Calculated properties

| Compound | Case | Functional | Remark | IP_vert [eV] | Adiabatic ionization energy [eV] | Electron affinity at the fixed neutral geometry [eV] | Adiabatic electron affinity E_ea [eV] | Vertical detachment energy of the anion [eV] |
|---|---|---|---|---|---|---|---|---|
| gaseous CaF2 | name: calcium difluoride | CCSD(T)//ωB97X-D3(BJ) | not checked against measurements | 12.30 | 11.24 | 0.55 | 0.72 | 0.93 |